First-principles data

formula, space group, functional, result
BiO2, C2/c, r2SCAN+rVV10, enthalpy of formation -1.18 eV atom⁻¹
CdMg2Cu2Te4, P-3m1, r2SCAN+rVV10, magnetic moment 0.00 Bohr magnetons per atom